Computed values

Q: What does r2SCAN+U+rVV10 give for monoclinic K2MoO3(C2O4)·H2O (P21/c, No. 14)?
A: The m_e* along c is 0.97 mₑ and the m_e* along b is 49 mₑ.

Task: estimate the r2SCAN result for hexagonal BaPd3Au2 (P6/mmm, No. 191).
Answer: ε_2 at 0.5 eV excluding the intraband (Drude) term 11, ε_2 at 0.75 eV excluding the intraband (Drude) term 16, ε_2 at 1 eV excluding the intraband (Drude) term 20, ε_2 at 1.25 eV excluding the intraband (Drude) term 23, ε_2 at 1.5 eV excluding the intraband (Drude) term 21 and ε_2 at 2 eV excluding the intraband (Drude) term 20